cubic LiCu3MnS4 [No. 215] was studied in DFT-r2SCAN, where its computed width of the forbidden gap in the insulating spin sub-band equals 2.05 eV.
HoNiO3 [Pnma] was studied in r2SCAN+U (remark: 4f levels left out), where its computed width of the forbidden gap in the insulating spin sub-band equals 2.86 eV.